{"formula": "MnLiSiO4", "sg": "P212121, no. 19", "case": "element: Li, share: 35", "xc": "HSE06", "mean voltage for removing all the Li, by HSE06 with that share of exact exchange [V]": 5.04}